With PBEsol+SOC, we obtain for orthorhombic Fe3B [No. 62] a mean density of states in a window of roughly ±0.4 eV centred on EF of 1.019 states/eV per atom, a largest atomic spin magnetic moment of 2.063 μ_B and a magnitude of the largest atomic orbital magnetic moment of 0.043 μ_B.
Calculations on a neutral missing Ba atom in orthorhombic BaPd2Ga [No. 59] (supercell of 32 atoms) with PBEsol yield a mean density of states in a window of roughly ±0.4 eV centred on EF of 0.397 states/eV per atom.
Calculations on a substitutional Pb impurity at the In site (site 4 of 4) in trigonal AuAgIn [No. 156] (1 in every 16 substituted) with r2SCAN yield a mean density of states in a window of roughly ±0.4 eV centred on EF of 0.277 states/eV per atom.
With r2SCAN, we obtain for a neutral missing Si atom (site 2 of 5) in trigonal Si5C [No. 164] (supercell of 36 atoms) a mean density of states in a window of roughly ±0.4 eV centred on EF of 0.145 states/eV per atom.
With optB88-vdW, we obtain for Ta substituting for Nb (next to 5 Nb and 3 W) in Nb4W3 [R-3m] (1 in 16) a mean density of states in a window of roughly ±0.4 eV centred on EF of 0.841 states/eV per atom.
With r²SCAN+SOC, we obtain for Pt substituting for Pd in SrPdIn [Pnma] (1 in 8) a mean density of states in a window of roughly ±0.4 eV centred on EF of 0.501 states/eV per atom.
Calculations on a substitutional Sc impurity at the Zr site in cubic ZrNbAl4 [No. 216] (1 in every 4 substituted) with r²SCAN+SOC yield a mean density of states in a window of roughly ±0.4 eV centred on EF of 0.358 states/eV per atom.
Calculations on In substituting for Nb in δ′-NbN [P63/mmc] (1 in 18) with PBEsol yield a mean density of states in a window of roughly ±0.4 eV centred on EF of 0.271 states/eV per atom.
With optB88-vdW, we obtain for Hg substituting for Ga in LaPdGa [P-6m2] (1 in 12) a mean density of states in a window of roughly ±0.4 eV centred on EF of 0.747 states/eV per atom.
Calculations on a neutral missing Ta atom in tetragonal Ta4AlSi [No. 124] (supercell of 24 atoms) with r²SCAN-L yield a mean density of states in a window of roughly ±0.4 eV centred on EF of 0.568 states/eV per atom.
With LDA, we obtain for triclinic Ti5Ni4P4 [No. 2] a mean density of states in a window of roughly ±0.4 eV centred on EF of 0.699 states/eV per atom.
With r2SCAN, we obtain for a substitutional Zn impurity at the Ni site (5-fold site) in tetragonal TiNi2Si3 [No. 139] (1 in every 16 substituted) a mean density of states in a window of roughly ±0.4 eV centred on EF of 0.430 states/eV per atom.